Computed values

At the r²SCAN level, Fe on Ga's site in Ga7AlAs8 [F-43m] (an ordered alloy, on the 24g site with 4 As neighbours at a mean 2.46 Å) shows a Bader charge on Fe for defect charge state q = 0 of 0.85 e and a Bader charge on Fe for defect charge state q = -1 of 0.74 e. At the r²SCAN level, a Fe interstitial (Fe_i) in Pb2ZrTiO6 (PZT 50/50) [R3m] (remark: this charge state isn't settled) shows a Bader charge on Fe for defect charge state q = +2 of 1.17 e and a Bader charge on Fe for defect charge state q = +1 of 1.01 e. According to r²SCAN, Fe substituting for Li (FeLi) in ferroelectric lithium tantalate [R3c] has a Bader charge on Fe for defect charge state q = +4 of 1.98 e, a Bader charge on Fe for defect charge state q = +2 of 1.87 e, a Bader charge on Fe for defect charge state q = +1 of 1.50 e, a Bader charge on Fe for defect charge state q = 0 of 1.20 e and a Bader charge on Fe for defect charge state q = -1 of 1.04 e. According to r2SCAN+rVV10, a top Fe atom (originally bonded to 5 F) carrying 1 hfac (the surface has 1 F fewer) on FeF3(01-12) slab at its fivefold-coordinated site (in-plane supercell area: 1.33 nm2) has an atoms-in-molecules (AIM) Bader charge of Fe of 2.08 e, a total ligand charge by Bader partitioning of -0.54 e, an outward shift of the Fe atom of 0.18 angstrom, a smallest bond length linking the iron atom to the surface of 1.91 angstrom and a remaining surface coordination of the Fe atom, ligands excluded of 5.